Computed values

Q: What does HSE give for Pt occupying the Ti site at the junction of C49 TiSi2(010) with Si(001) (2D concentration of 1.69×10¹⁴ atoms per cm²) (remark: another sort of site lies lower; an idealized interface; the same calculation in r2SCAN failed its lab check)?
A: The electron Schottky barrier height is 0.72 eV and the Schottky barrier height to p-type material, φBp is 0.43 eV.

Q: What does r2SCAN+rVV10 with HSE06 band edges give for the magnesium(10-11) (P6_3/mmc)/yttrium orthosilicate (10-1) (C2/c) interface (remark: this method failed a lab check: a barrier's change between two metals on one substrate)?
A: The electron injection barrier is 1.27 eV and the hole injection barrier is 5.29 eV.

Q: What does r2SCAN+rVV10 with HSE06 band edges give for the SrGa4(112) (I4/mmm)/gadolinium indate (10-10) (P6_3cm) interface (remark: this method failed a lab check: a barrier's change between two metals on one substrate; 4f levels left out)?
A: The electron injection barrier is 0.33 eV and the hole injection barrier is 3.21 eV.

Q: What does r2SCAN+rVV10 with HSE06 band edges give for the B13C2(0001) (R-3m)/aluminum arsenide (110) (F-43m) interface (remark: this method failed a lab check: a barrier's change between two metals on one substrate)?
A: The electron injection barrier is 0.99 eV and the hole injection barrier is 0.99 eV.

Q: What does r2SCAN+rVV10 with HSE06 band edges give for tungsten disulfide monolayer in contact with Ti2CCl2 (remark: this method failed a lab check: a barrier's change between two contacts, against spectra)?
A: The electron injection barrier is 0.926 eV and the hole injection barrier is 1.141 eV.

Task: estimate the r2SCAN+rVV10 with HSE06 band edges result for tin(100) on top of magnesium silicon nitride (100).
Answer: electron injection barrier 3.05 eV

Task: estimate the r2SCAN+rVV10 with HSE06 band edges result for the cobalt aluminide (100) (Pm-3m)/germanium telluride (100) (Fm-3m) interface (remark: this method failed a lab check: a barrier's change between two metals on one substrate).
Answer: electron injection barrier 0.35 eV and hole injection barrier -0.07 eV

Q: What does r2SCAN with HSE06 band edges give for the interface between Ir2Si and cadmium selenide (0001) (remark: this method failed its lab check)?
A: The electron injection barrier is 0.50 eV and the hole injection barrier is 0.91 eV.

Q: What does r2SCAN+rVV10 with HSE06 band edges give for monolayer MoSi2N4 on VS2 (remark: this method failed a lab check: a barrier's change between two contacts, against spectra)?
A: The electron injection barrier is 1.915 eV and the hole injection barrier is 0.462 eV.

Task: estimate the r2SCAN with HSE06 band edges result for NbZn3 on ZnO(10-10) (remark: this method failed its lab check).
Answer: electron injection barrier -0.03 eV and hole injection barrier 2.53 eV

Q: What does r2SCAN with HSE06 band edges give for the interface between V2Ga5 and germanium(001) (remark: this method failed its lab check)?
A: The electron injection barrier is 0.57 eV and the hole injection barrier is 0.09 eV.

Task: estimate the r2SCAN+rVV10 with HSE06 band edges result for the holmium monosulfide (100) (Fm-3m)/platinum(II) sulfide (101) (P4_2/mmc) interface (remark: this method failed a lab check: a barrier's change between two metals on one substrate; 4f levels left out).
Answer: electron injection barrier 0.62 eV and hole injection barrier 0.95 eV